Simulation summary

HCOOH/GaAs(110) adsorption system with a bare substrate, associative (non-dissociative) adsorption at 0.74 nm⁻² by r2SCAN+rVV10 => closest bonding distance of adsorbate O to surface Ga 2.06 Å, largest change in C-O bond length on adsorption -0.042 Å, largest change in O-H bond length on adsorption 0.027 Å, largest change in C-H bond length on adsorption -0.005 Å